Calculated properties

Sn2SSe in P4/mmm (+1.6% uniaxial strain along [100]) was studied in PBE, where its wavenumber of the lowest-lying optical phonon at the Brillouin zone centre (negative if imaginary) equals -98.41 cm⁻¹.
A-lanthanum oxide (ε_biax = -2.4% in the (0001) plane) was studied in LDA, where its theoretical E_gap equals 3.65 eV. Measurements on unstrained La2O3 (P-3m1) find a band gap of 5.4 eV.